Rb2PtS2 (space group Immm), (100) slab, 7.4 Å film by PBE → calculated energy gap 0.00 eV
WMoSi4 (space group Cmmm) by MACE-MPA-0 (machine-learned potential) → cell volume per atom 13.5 Å³/atom
Ta3Nb3S4O4 (space group Pm) by PBE → cell volume per atom 16.9 Å³/atom
FeB-type hafnium monosilicide, (100) slab, 10.2 Å film by PBE (remark: doubtful: it includes the strain energy of another functional's geometry) → surface formation energy 2.46 J/m^2
ZrPtSe3Te (space group Cm), free-standing 2D crystal, 2 layers by rev-vdW-DF2 (remark: doubtful) → work function φ 4.66 eV
Ga4SeS3 (space group P3m1), under -2.4% of biaxial strain in the (0001) plane by PBE+D3(BJ) → calculated widest band gap in the vicinity of the Fermi level 1.681 eV, calculated gap between the highest occupied and lowest unoccupied levels 1.681 eV
In3GaP2As2 (space group P3m1), neutral vacant As site (VAs) (next to 1 Ga and 3 In), 32-atom cell by PBEsol → calculated gap between the highest occupied and lowest unoccupied levels 0.000 eV
BaMn2Sb2 (space group I4/mmm), neutral H interstitial (H_i), 25-atom cell, from the pure elements by r2SCAN+rVV10 (remark: doubtful: it includes the strain energy of another functional's geometry) → defect formation energy 0.64 eV
hcp Hf (space group P63/mmc), (10-10) surface, 5.5 Å film by PBE → work function φ 3.98 eV; vs measured: Hf (P63/mmc): work function = 3.65 eV (value at 0 K, vacuum thermionic emission)
Cu6BrF2I3 (space group P31m) by LAK (remark: doubtful: it includes the strain energy of another functional's geometry) → formation energy from the elements -0.62 eV atom⁻¹
rhombohedral BiAlO3 (space group R3c), (11-20) surface, 8.1 Å film by HSE06@PBE → IP 6.22 eV
ScInAlGaN4 (space group P2/m) by PBEsol (remark: doubtful) → direction-averaged optical dielectric constant 8.714
Ni2ZnCu (space group Fm-3m), (110) slab, 4.0 Å film by LDA → work function φ 5.06 eV
In2SeS, substitutional Sb impurity at the Se site (SbSe) in a sheet, 25% Sb by r2SCAN+D4 (remark: doubtful) → work function φ 6.05 eV
MoGaAs (space group I4mm), (100) slab, 6.6 Å film by PBEsol → work function φ 4.49 eV
TiNbN2 (space group I41/amd), (001) slab, 8.6 Å film by optB88-vdW → D(E) averaged from about 0.2 eV below to about 0.2 eV above E_F 0.482 states/eV per atom